Within HSE06, Mn5O8 (C2/m, monoclinic) is found to have a calculated electronic band gap of 2.65 eV.

Within HSE06+D3, TlO (R-3m) is found to have a calculated electronic band gap of 0.54 eV.